We ran HSE06 on Cr3Cu7 (C2/m) (remark: not the ground state) and found that its density of electronic states g(E) within roughly 0.2 eV on either side of the Fermi level is 0.250 states/eV per atom, its degree of spin polarisation around E_F is 14.08 % and its maximum atom-resolved spin moment is 3.861 Bohr magnetons.

When ordered SrHf0.5Zr0.5P2 (P2/m) (P2/m order with 46% unlike pairs) is calculated with r2SCAN, the a is 6.791 Å, the unit cell dimension b is 3.921 Å, the lattice constant c is 7.244 Å, the density is 5.156 g cm⁻³ and the average nearest-neighbor distance is 2.761 Å.

We ran HSE06 on ordered Mg0.5Cd0.25Zn0.25S (P3m1) (P3m1 order with 10% unlike pairs) and found that its volume is 23 Å³/atom.

When ordered In0.5Al0.5P (P-4m2) (+3% uniaxial strain along [001]) is calculated with PBEsol (remark: without LO-TO splitting), the highest-frequency Γ mode without LO–TO splitting is 405 cm^-1.

When Sn2Au5Cu5 (P2) (at 5 GPa) is calculated with HSE06, the volume is 15 Å³/atom.

We ran HISS on CBr4N2S3 (Pna21) (at 3 GPa) and found that its calculated energy band gap is 2.4 eV.

When BiS2 (C2/m) (+1.6% uniaxial strain along [001]) is calculated with r2SCAN+rVV10, the electron effective mass m* is 0.45 m_0.

We ran r2SCAN+D3(BJ) on W3TaSe8 (Imm2) (+0.5% uniaxial strain along [100]) and found that its volume is 21 Å³/atom.

When ordered PdIrSi0.75Ge0.25 (I4mm) is calculated with HISS, the density of electronic states g(E) within roughly 0.4 eV on either side of the Fermi level is 0.304 states/eV per atom.

When GaIn4AsSb4 (R3m) is calculated with PET-OMAD-S (machine-learned potential), the Hill-averaged shear modulus G_H is 19.79 GPa, the E_VRH is 51.56 GPa, the C11 is 71.36 GPa, the C12 is 28.19 GPa, the C13 is 28.39 GPa and the C33 is 79.34 GPa.

When Mn2K2STeSe (Cm) is calculated with PBEsol, the total magnetic moment per atom is 1.4 μB/atom.

We ran PBEsol on GaPdF6 (C2/m) (remark: doubtful: it includes the strain energy of another functional's geometry) and found that its E_f is -1.8 eV/atom.

When Mg4Au3 (I4/mmm) (+1.2% biaxial strain in the (110) plane) is calculated with r2SCAN, the volume is 19 Å³/atom.

When SrFeBi2O6 (R3) (+2% uniaxial strain along [0001]) is calculated with PET-OMat-S (machine-learned potential), the volume is 15 Å³/atom.

When Al2NbTa2W3 (Pm) is calculated with PET-OMat-S (machine-learned potential), the Hill-averaged shear modulus G_H is 86.72 GPa, the E_VRH is 227.1 GPa, the Poisson's ratio (Voigt–Reuss–Hill average) is 0.309, the polycrystalline longitudinal sound velocity is 4.866 km s⁻¹, the transverse acoustic velocity v_T in polycrystalline form is 2.557 km s⁻¹ and the Debye temperature (elastic) is 333.8 K.

When C20H12As4S4 (C2/c) is calculated with r2SCAN+D3(BJ), the density is 2.080 g cm⁻³, the average nearest-neighbor distance is 1.344 Å, the unit cell dimension b is 9.340 Å, the lattice constant c is 20.20 Å, the conventional unit-cell parameter β is 101.6 deg and the average distance from the As site to its first coordination shell is 1.887 Å.